Calculated properties

An O atom (neighbours Ga at 1.81 Å (which has 5 O), Zn at 1.87 Å (5 O), Zn at 2.01 Å (4 O); 3.03 Å from the defect) at an O vacancy holding one H (charge +1; as H on metal; the missing O was bonded to 3 Ga; nearest metals Ga at 1.8 Å, Ga at 1.8 Å, Ga at 3.3 Å, Ga at 3.4 Å and Ga at 3.4 Å) in amorphous In-Ga-Zn oxide (In:Ga:Zn = 1:3:2) was studied in r²SCAN ΔSCF (remark: not checked against measurements; a learned potential made the glass; without the cell's charged background, about 0.2 eV higher per unit of positive charge), where its core-level O 1s binding-energy shift (relative to its element's mean in the defect-free film) equals -0.88 eV.